Computed values

Compound; Symmetry; Functional; Density of electronic states g(E) within roughly 0.4 eV on either side of the Fermi level [states/eV per atom]
Nb3B4 (niobium boride); Immm; HSE03+SOC; 0.265
In2BiSe (indium bismuth selenide); C2/m; BLYP; 0.365